Calculated properties

K2U2PuSe6 (No. 12) by r²SCAN+rVV10 -> electron occupation of the 5f subshell per plutonium atom 5.3, occupied Pu 5f band center relative to the valence band maximum -1.17 eV, electron occupation of the 4p subshell per selenium atom 4.6, occupied Se 4p band center relative to the valence band maximum -2.96 eV